NiSi [No. 62], 0.2 at.% excess Si
functional: RPBE + transition-state theory with r2SCAN vibrations
remark: the same calculation in r2SCAN missed its lab check on diffusion in compounds; a lower path may exist
Arrhenius activation energy at 300 °C of the net-transport (not tracer) diffusivity of Ni (along a): 2.02 eV
log10 of the net-transport (not tracer) diffusivity of Ni in cm²/s at 100 °C (along a): -31.1
log10 of the net-transport (not tracer) diffusivity of Ni in cm²/s at 300 °C (along a): -21.6
log10 of the net-transport (not tracer) diffusivity of Ni in cm²/s at 400 °C (along a): -18.9